Computed values

Formula	Space group	System	Method	Remark	Result	experimental value
ramsdellite-type titanium dioxide	-	selenium-for-titanium substitution (Se_{Ti}), 1 in 8	MACE-MPA-0+D3(BJ) (machine-learned potential)	-	substitution energy 7.42 eV	-
Ta₂V₂CN₃(112̄0) surface	P3m1, No. 156	7.8 Å film	hybrid DFT (HSE06)	-	computed band gap 0.00 eV	-
Ta₄CoAl(110) surface	P4/mcc, No. 124	8.8 Å film	hybrid DFT (HSE06)	doubtful: it includes the strain energy of another functional's geometry	surface energy 3.05 J/m²	-
Ce₃SnS₈	Pm3̄m, No. 221	-	DFT (LDA)	-	density of states within about 0.4 eV of the Fermi level 0.747 states/eV per atom	-
Rb₂MgCl₂I₂(100) surface	I4/mmm, No. 139	12.7 Å film	hybrid DFT (HSE06)	-	surface energy 0.17 J/m²	-
Au₃Ag₂In(112̄0) surface	P6̄m2, No. 187	8.9 Å film	DFT (r2SCAN)	-	mean distance to the nearest neighbour 2.803 Å; distance between the film's outermost nuclei 8.547 Å; shortest distance between two atoms 2.766 Å	-
MnHfF6	Fm-3m	neutral Hf vacancy, 32-atom cell	r²SCAN+rVV10	-	net spin moment of the cell 16 μB; largest spin moment on one atom 4.205 μB	-
CoCu₄	-	(0001) slab, about 10 Å thick ({111} on the underlying cubic axes), with Fe for the outermost Cu	DFT (r2SCAN)	-	density of states within about 0.2 eV of the Fermi level 0.641 states/eV per atom; spin polarisation near the Fermi level -55.61 %; largest spin moment on one atom 2.990 μB	-
ZnTe	F-43m	(110) surface, 8.6 Å film	LAK	doubtful: it includes the strain energy of another functional's geometry	surface energy 0.31 J/m²	surface energy 0.56 J/m² ((110) face, fracture energy, fracture experiments)
Li₂CuAsS₄	I4̄2m, No. 121	zinc-for-lithium substitution (Zn_{Li}), 1 in 8	hybrid DFT (HSE06)	doubtful: it includes the strain energy of another functional's geometry	substitution energy 1.73 eV	-
calcium oxide(0001) surface	P6₃/mmc, No. 194	9.5 Å film	DFT (LDA)	-	ionization potential 4.80 eV	-
YNiAl₂	Cmcm, No. 63	-	hybrid DFT (HSE06)	-	formation energy -0.72 eV per atom	-
trinickel silicide	Pm3̄m, No. 221	rhenium-for-silicon substitution (Re_{Si}), 25% Re	hybrid DFT (HSE06)	-	density of states within about 0.4 eV of the Fermi level 0.457 states/eV per atom	-
Fe₆Cr₂MoMn₃	Immm, No. 71	-	DFT (PBEsol)	-	density 8.649 g/cm³; mean distance to the nearest neighbour 2.411 Å; lattice constant a 3.980 Å; lattice constant b 5.653 Å; lattice constant c 11.94 Å; mean distance from Cr to its 8 nearest neighbours 2.420 Å	-
SrAu₂ZnSn	I4̄m2, No. 119	-	DFT (PBEsol)	-	lowest optical phonon at the zone centre (negative if imaginary) 45.41 cm⁻¹	-
HfCrAl6	P4/mmm	-	PBEsol+DMFT	-	largest lasting moment of a d shell in the paramagnet 1.985 μB; largest instantaneous moment of a d shell 2.693 μB	-
CoSeBr	P1̄, No. 2	bismuth-for-selenium substitution (Bi_{Se}), 1 in 12	r²SCAN+rVV10	-	lattice constant a 3.453 Å; lattice constant b 6.196 Å; lattice constant c 6.250 Å; mean distance from the doped site to its 3 nearest neighbours 2.552 Å; change in volume per atom 1.195 %	-
barium disilicide	P6/mmm, No. 191	rubidium-for-barium substitution (Rb_{Ba}), 1 in 12	SevenNet-0 (machine-learned potential)	-	substitution energy 1.31 eV	-
Sr₆RhSb₂(101̄0) surface	P6̄2m, No. 189	22.5 Å film	HSE03	doubtful: it includes the strain energy of another functional's geometry	surface energy 0.37 J/m²	-
Zr₁₂C₆As₂PSe₃	P6̄2m, No. 189	-	DFT (r2SCAN)	-	formation energy -1.31 eV per atom	-
MnPSe4	C2/m	sheet, 1 layer	rVV10	-	mean distance to the nearest neighbour 2.471 Å; height between the outermost atoms 2.870 Å; lattice constant a 3.537 Å; lattice constant b 6.199 Å	-
HfTaC2	R-3m	V substituting for Ta, 1 in 7	PET-OMat-S (machine-learned potential)	-	substitution energy 0.94 eV	-
Ag₂Cu₃Al(001) surface	P2/m, No. 10	13.1 Å film	DFT (r2SCAN)	-	surface energy 1.20 J/m²	-
Ru₅CoAl₆	P4/mmm, No. 123	neutral vacant ruthenium site (Va_{Ru}) (site 3 of 3), 24-atom cell	r²SCAN+SOC	-	density of states within about 0.4 eV of the Fermi level 0.627 states/eV per atom	-
scandium(III) sulfide	C2/c, No. 15	neutral vacant scandium site (Va_{Sc}) (site 1 of 2), 30-atom cell	DFT (PBEsol)	doubtful	net spin moment of the cell 0.185 μB; largest spin moment on one atom 0.033 μB	-
Co₃NiCu₄	Fmm2, No. 42	-	DFT (r2SCAN)	-	mean distance from Co to its 12 nearest neighbours 2.511 Å	-
MnGaSi(001) surface	I4/mmm, No. 139	9.2 Å film	DFT (LDA)	-	density of states within about 0.2 eV of the Fermi level 0.523 states/eV per atom	-
VPt3	Pm-3m	Hf substituting for Pt, 1 in 24	hybrid DFT (HSE06)	-	substitution energy -1.52 eV	-
SrPd₂Si₂(100) surface	I4/mmm, No. 139	10.7 Å film	hybrid DFT (HSE06)	-	density of states within about 0.2 eV of the Fermi level 0.413 states/eV per atom	-
CdZn5S5Se	Cm	neutral Zn vacancy (site 2 of 5), 36-atom cell, from the pure elements	DFT (r2SCAN)	-	formation energy 4.37 eV	-
D03-ordered triiron aluminide	-	molybdenum-for-aluminum substitution (Mo_{Al}), 1 in 8	WC	doubtful	density of states within about 0.4 eV of the Fermi level 1.000 states/eV per atom; spin polarisation near the Fermi level -27.19 %; net spin moment of the cell 46.06 μB; largest spin moment on one atom 2.453 μB	-
RbBS₂(101̄1) surface	R3̄c, No. 167	11.2 Å film	DFT (PBEsol)	-	ionization potential 5.04 eV	-